Crystal; System; Theory; Remark; Result
Al impurity at a coherent Ir(111)–Ru(0001) interface; one solute atom per 0.77 nm², matched at 1:1 surface cells, rotated by 0°, Ru strained by 0.5% and 0.5%; DFT-r2SCAN; "this method missed its lab check; an idealized interface, with no sites tried inside the Ru; the conductor would break within itself first"; "Rice-Wang ΔW_sep per solute, solute retained on the cleaved Ru surface (< 0 embrittling) 0.87 eV; segregation-induced change in ideal work of fracture per unit area, solute ending up on the Ru fracture surface 0.18 J/m²"
Al on the Ni site at the CSL interface between Si-terminated NiSi2(111) and Ta-terminated TaN(0001) in the WC structure; one solute atom per 0.88 nm², matched at 7:12 surface cells, rotated by 10.9°, TaN strained by -1% and -1%; RPBE; "the same calculation in r2SCAN missed its lab check; an idealized interface, with no sites tried inside the TaN; the conductor would break within itself first"; Rice-Wang ΔW_sep per solute, solute retained on the cleaved TaN surface (< 0 embrittling) 0.51 eV
In impurity at the hcp-Ru Σ13(31-40)[0001] STGB; one solute atom per 0.83 nm²; DFT-r2SCAN; "only its sign was checked against measurements; the host has moments that may be an artifact"; "change in ideal work of separation per segregant atom, Rice-Wang thermodynamic model, segregant at its most favourable site on either fracture surface (negative if embrittling) -1.54 eV; W_sep(segregated) − W_sep(clean), solute at the lowest-energy site on either fracture surface -0.30 J/m²"
Ti at the Σ11 (332)[1-10] symmetric tilt grain boundary in fcc Al; one solute atom per 1.12 nm²; DFT-PBEsol; "only its sign in r2SCAN was checked against measurements; may depend on the cell's size"; Rice-Wang ΔW_sep per solute, no solute migration to a better surface site after cleavage (< 0 embrittling) 0.58 eV
Mg at the Σ9 (114)[1-10] symmetric tilt grain boundary in bcc W; one solute atom per 0.85 nm²; DFT-r2SCAN; only its sign was checked against measurements; "Rice-Wang ΔW_sep per solute, no solute migration to a better surface site after cleavage (< 0 embrittling) -1.07 eV; segregation-induced change in ideal work of fracture per unit area, solute staying at its as-cleaved site -0.20 J/m²"
C at the coincidence interface of Cu(111) with two sheets of 2H-MoS2; one solute atom per 1.04 nm², matched at 19:12 surface cells, rotated by 6.6°, MoS2 strained by -0.2% and -0.2%; r²SCAN+rVV10; "the same calculation in r2SCAN missed its lab check; an idealized interface, with no sites tried inside the MoS2; includes a transfer of charge that parted faces wouldn't have"; "Rice-Wang ΔW_sep per solute, solute retained on the cleaved MoS2 surface (< 0 embrittling) 3.02 eV; solute effect on work of separation, ΔW_sep per unit area, solute on the MoS2 cleavage surface 0.46 J/m²"
As at the coincidence interface of Cu(111) with β-Si3N4(0001); one solute atom per 0.50 nm², matched at 9:1 surface cells, rotated by 0°, Si3N4 strained by -0.3% and -0.3%; DFT-r2SCAN; "this method missed its lab check; an idealized interface, with no sites tried inside the Si3N4; the conductor would break within itself first; the fracture surfaces are metastable"; "Rice-Wang ΔW_sep per solute, solute retained on the cleaved Cu surface (< 0 embrittling) -1.11 eV; segregation-induced change in ideal work of fracture per unit area, solute ending up on the Cu fracture surface -0.36 J/m²"
Hf at the bcc Mo Σ5 (210)[001] symmetric tilt GB; one solute atom per 0.89 nm²; DFT-r2SCAN; only its sign was checked against measurements; "change in ideal work of separation per segregant atom, Rice-Wang thermodynamic model, segregant at its most favourable site on either fracture surface (negative if embrittling) -0.26 eV; W_sep(segregated) − W_sep(clean), solute at the lowest-energy site on either fracture surface -0.05 J/m²"
silicon at the coincidence-lattice interface of rhodium (111) with the oxygen-terminated (0001) face of α-quartz SiO2; one solute atom per 0.81 nm², matched at 13:4 surface cells, rotated by 13.9°, SiO2 strained by -1.5% and -1.5%; DFT-PBEsol; "the same calculation in r2SCAN missed its lab check; an idealized interface, with no sites tried inside the SiO2; may depend strongly on the coverage; the fracture surfaces are metastable; the bare oxygen-rich face may have a lower form"; Rice-Wang ΔW_sep per solute, solute retained on the cleaved Rh surface (< 0 embrittling) 1.36 eV
Sb impurity at the coincidence interface of (110)-oriented Mo and (0001)-oriented Ru; one solute atom per 1.05 nm², matched at 15:16 surface cells, rotated by 24.7°, Ru strained by 3% and 0.9%; DFT-r2SCAN; "this method missed its lab check; an idealized interface, with no sites tried inside the Ru"; "Rice-Wang ΔW_sep per solute, solute retained on the cleaved Mo surface (< 0 embrittling) -2.23 eV; segregation-induced change in ideal work of fracture per unit area, solute ending up on the Mo fracture surface -0.34 J/m²"
W at the Ir/TiN coincidence phase boundary with (111) planes facing each other and N-terminated TiN; one solute atom per 1.02 nm², matched at 16:13 surface cells, rotated by 13.9°, TiN strained by 0.8% and 0.8%; DFT-PBEsol; "the same calculation in r2SCAN missed its lab check; an idealized interface, with no sites tried inside the TiN"; Rice-Wang ΔW_sep per solute, solute retained on the cleaved TiN surface (< 0 embrittling) 1.50 eV
zinc segregated at the Cu(001)∥TiN(001) coincidence interface; one solute atom per 0.83 nm², matched at 13:9 surface cells, rotated by 33.7°, TiN strained by 1.5% and 1.5%; DFT-PBEsol; "the same calculation in r2SCAN missed its lab check; an idealized interface, with no sites tried inside the TiN"; Rice-Wang ΔW_sep per solute, solute retained on the cleaved TiN surface (< 0 embrittling) 1.71 eV
Mn replacing Al at the Σ9 (221) symmetric tilt boundary about [1-10] in CsCl-type RuAl; one solute atom per 0.80 nm²; RPBE; "not checked against measurements; the fracture surfaces are metastable"; change in ideal work of separation per segregant atom, Rice-Wang thermodynamic model, segregant at its most favourable site on either fracture surface (negative if embrittling) -0.01 eV
N in an interstitial site at the Si-terminated CoSi2(111)–Ti(0001) coincidence boundary; one solute atom per 0.86 nm², matched at 7:12 surface cells, rotated by 10.9°, Ti strained by -2.2% and -2.2%; DFT-r2SCAN; "this method missed its lab check; an idealized interface, with no sites tried inside the Ti; the partner has distorted; the fracture surfaces are metastable; the host has moments that may be an artifact; the interface was relaxed in a higher electronic state; the conductor would break within itself first"; "Rice-Wang ΔW_sep per solute, solute retained on the cleaved CoSi2 surface (< 0 embrittling) 4.10 eV; solute effect on work of separation, ΔW_sep per unit area, solute on the CoSi2 cleavage surface 0.77 J/m²"
Y at the Σ11 (113)[1-10] symmetric tilt grain boundary in fcc Cu; one solute atom per 0.85 nm²; DFT-PBEsol; only its sign in r2SCAN was checked against measurements; change in ideal work of separation per segregant atom, Rice-Wang thermodynamic model, segregant at its most favourable site on either fracture surface (negative if embrittling) -1.26 eV
molybdenum substituted on a Ti site at the CSL interface between C54-type TiSi2(001) and Si-terminated 3C-SiC(111); one solute atom per 0.59 nm², matched at 3:7 surface cells, rotated by 10.7°, SiC strained by 1.6% and 1%, with a the shortest axis and c the longest; DFT-r2SCAN; "this method missed its lab check; an idealized interface, with no sites tried inside the SiC"; "Rice-Wang ΔW_sep per solute, solute retained on the cleaved TiSi2 surface (< 0 embrittling) 0.11 eV; solute effect on work of separation, ΔW_sep per unit area, solute on the TiSi2 cleavage surface 0.03 J/m²"
C in place of Si at the WSi2(110) (tetragonal) / TaN(0001) (WC-type, Ta-terminated) coincidence interface; one solute atom per 0.71 nm², matched at 4:9 surface cells, rotated by 0.2°, TaN strained by 3.1% and 2.3%; DFT-r2SCAN; "this method missed its lab check; an idealized interface, with no sites tried inside the TaN; the host has moments that may be an artifact; the conductor would break within itself first"; "Rice-Wang ΔW_sep per solute, solute retained on the cleaved TaN surface (< 0 embrittling) -0.80 eV; solute effect on work of separation, ΔW_sep per unit area, solute on the TaN cleavage surface -0.18 J/m²"
Ta substituting for Si at the coincidence interface of Si-terminated CoSi2(111) with Ta-terminated WC-type TaN(0001); one solute atom per 0.86 nm², matched at 7:12 surface cells, rotated by 10.9°, TaN strained by -2.2% and -2.2%; DFT-PBEsol; "the same calculation in r2SCAN missed its lab check; an idealized interface, with no sites tried inside the TaN; the conductor would break within itself first"; Rice-Wang ΔW_sep per solute, solute retained on the cleaved CoSi2 surface (< 0 embrittling) 0.24 eV
Co-segregated Ir(111)/wz-AlN(000-1) coincidence interface, N-terminated; one solute atom per 0.77 nm², matched at 4:3 surface cells, rotated by 30°, AlN strained by 1% and 1%; DFT-r2SCAN; "this method missed its lab check; an idealized interface, with no sites tried inside the AlN; the fracture surfaces are metastable"; "Rice-Wang ΔW_sep per solute, solute retained on the cleaved Ir surface (< 0 embrittling) -1.54 eV; segregation-induced change in ideal work of fracture per unit area, solute ending up on the Ir fracture surface -0.32 J/m²"
Mg dopant at the coincidence-site-lattice interface between Rh(111) and two stacked graphene sheets; one solute atom per 0.81 nm², matched at 13:16 surface cells, rotated by 13.9°, graphene strained by -1.6% and -1.6%; RPBE+D4; "the same calculation in r2SCAN missed its lab check; an idealized interface, with no sites tried inside the graphene; its dispersion energy is unsure; its electronic state is unsure"; segregation-induced change in the ideal work of separation per solute atom left on the graphene side (Rice-Wang, negative = embrittling) 2.32 eV
substitutional C on a Si site at the C54 TiSi2(001)/N-terminated wurtzite AlN(000-1) coincidence interface; one solute atom per 0.79 nm², matched at 4:9 surface cells, rotated by 0.1°, AlN strained by 2.5% and 1.9%, with a the shortest axis and c the longest; DFT-PBEsol; "the same calculation in r2SCAN missed its lab check; an idealized interface, with no sites tried inside the AlN; a lower, rearranged form isn't counted; the conductor would break within itself first; the fracture surfaces are metastable"; Rice-Wang ΔW_sep per solute, solute retained on the cleaved TiSi2 surface (< 0 embrittling) -0.81 eV
P in place of Ir at the IrAl(110) / TaN(0001) (WC-type, Ta-terminated) coincidence interface; one solute atom per 1.14 nm², matched at 9:16 surface cells, rotated by 5.9°, TaN strained by -0.4% and -4.2%; RPBE; "the same calculation in r2SCAN missed its lab check; an idealized interface, with no sites tried inside the TaN; the conductor would break within itself first"; Rice-Wang ΔW_sep per solute, solute retained on the cleaved TaN surface (< 0 embrittling) -2.07 eV
Ni_Sc substitutional defect at the Al3Sc(111)/Ti(0001) coincidence-lattice interface; one solute atom per 0.87 nm², matched at 1:4 surface cells, rotated by 0°, Ti strained by -1.6% and -1.6%; DFT-r2SCAN; "this method missed its lab check; an idealized interface, with no sites tried inside the Ti; the conductor would break within itself first"; "Rice-Wang ΔW_sep per solute, solute retained on the cleaved Ti surface (< 0 embrittling) 1.94 eV; segregation-induced change in ideal work of fracture per unit area, solute ending up on the Ti fracture surface 0.36 J/m²"
Ge on the Al site at the (112)[1-10] symmetric tilt grain boundary in θ-CuAl2; one solute atom per 0.83 nm²; RPBE; "not checked against measurements; the fracture surfaces are metastable"; change in ideal work of separation per segregant atom, Rice-Wang thermodynamic model, segregant at its most favourable site on either fracture surface (negative if embrittling) -1.03 eV
P_Al substitutional defect at the RuAl(110)/Ti(0001) coincidence-lattice interface; one solute atom per 1.26 nm², matched at 10:18 surface cells, rotated by 5.3°, Ti strained by -2.2% and -4.2%; DFT-r2SCAN; "this method missed its lab check; an idealized interface, with no sites tried inside the Ti; the conductor would break within itself first"; "Rice-Wang ΔW_sep per solute, solute retained on the cleaved RuAl surface (< 0 embrittling) -0.49 eV; solute effect on work of separation, ΔW_sep per unit area, solute on the RuAl cleavage surface -0.06 J/m²"
magnesium segregated at the W(001)∥TiN(001) coincidence interface; one solute atom per 0.80 nm², matched at 8:9 surface cells, rotated by 45°, TiN strained by -0.2% and -0.2%; DFT-PBEsol; "the same calculation in r2SCAN missed its lab check; an idealized interface, with no sites tried inside the TiN"; Rice-Wang ΔW_sep per solute, solute retained on the cleaved W surface (< 0 embrittling) -1.88 eV
Ru substituting for Ni at the Σ7 (321)[-111] symmetric tilt grain boundary in CsCl-type NiAl; one solute atom per 0.92 nm²; RPBE; not checked against measurements; change in ideal work of separation per segregant atom, Rice-Wang thermodynamic model, segregant at its most favourable site on either fracture surface (negative if embrittling) 0.05 eV
Ti_Al at the CSL interface between NiAl(110) and wurtzite AlN(000-1) with N termination of the AlN; one solute atom per 0.93 nm², matched at 8:11 surface cells, rotated by 12.4°, AlN strained by 3.7% and -2.7%; RPBE; "the same calculation in r2SCAN missed its lab check; an idealized interface, with no sites tried inside the AlN; the conductor would break within itself first; includes a transfer of charge that parted faces wouldn't have"; Rice-Wang ΔW_sep per solute, solute retained on the cleaved AlN surface (< 0 embrittling) -2.98 eV
Zr at the Rh/TiN coincidence phase boundary with (111) planes facing each other and Ti-terminated TiN; one solute atom per 1.00 nm², matched at 16:13 surface cells, rotated by 13.9°, TiN strained by -0.4% and -0.4%; RPBE; "the same calculation in r2SCAN missed its lab check; an idealized interface, with no sites tried inside the TiN; the conductor would break within itself first"; Rice-Wang ΔW_sep per solute, solute retained on the cleaved Rh surface (< 0 embrittling) -0.16 eV
copper substituted for silicon at the coincidence interface between silicon-terminated CoSi2(111) and ruthenium (0001); one solute atom per 0.86 nm², matched at 7:13 surface cells, rotated by 5.2°, Ru strained by 2% and 2%; DFT-PBEsol; "the same calculation in r2SCAN missed its lab check; an idealized interface, with no sites tried inside the Ru; the conductor would break within itself first"; Rice-Wang ΔW_sep per solute, solute retained on the cleaved Ru surface (< 0 embrittling) 1.58 eV
interfacial Ru in the Rh(111)/Ta-TaN(0001) coincidence interface (Ta-terminated TaN, WC structure type); one solute atom per 1.00 nm², matched at 16:13 surface cells, rotated by 13.9°, TaN strained by 1.5% and 1.5%; RPBE; "the same calculation in r2SCAN missed its lab check; an idealized interface, with no sites tried inside the TaN; the conductor would break within itself first"; Rice-Wang ΔW_sep per solute, solute retained on the cleaved Rh surface (< 0 embrittling) -0.17 eV
Mo in place of Al at the Σ = 3 (112) symmetric tilt grain boundary (tilt axis [1-10]) in L1_2 Al3Sc; one solute atom per 1.64 nm²; DFT-PBEsol; "not checked against measurements; the cut leaves faces that lie above the crystal's plain ones"; change in ideal work of separation per segregant atom, Rice-Wang thermodynamic model, segregant at its most favourable site on either fracture surface (negative if embrittling) 0.46 eV